First-principles data

GGA-PBEsol predicts that Zr₄HF₃ (I-42m, #121) (remark: doubtful: the cell and its end members may not have kept one structure) has a mixing enthalpy with respect to P42/mmc ZrH and P42/mmc ZrF of -78.06 meV atom⁻¹.